DFT results

Calculations on an In atom (neighbours O at 2.12, 2.14, 2.16, 2.16, 2.25 and 2.33 Å; nearest metal Ga at 3.08 Å; 4.63 Å from the defect) at an O vacancy (charge +1; the missing O was bonded to 1 In, 1 Ga and 1 Zn; nearest metals Ga at 1.7 Å, In at 2.2 Å, Zn at 3.0 Å, Zn at 3.4 Å and Zn at 3.8 Å) in amorphous InGaZnO4 of low density (5.24 g/cm³) with HSE06 on r²SCAN geometries (remark: not checked against measurements; a learned potential made the glass; this method's Ga and In couplings were 30 to 70% too small in two measured radicals; the isotropic part lacks core polarization; this form is never the stable one in HSE06) yield an isotropic part of the ¹¹⁵In hyperfine tensor of -14.7 MHz, a ¹¹⁵In hyperfine coupling tensor principal component (smallest in magnitude) of -14.4 MHz, a principal hyperfine parameter A_ii of ¹¹⁵In (second largest in magnitude) of -14.6 MHz and a largest-magnitude eigenvalue of the In-115 hyperfine matrix of -15.0 MHz.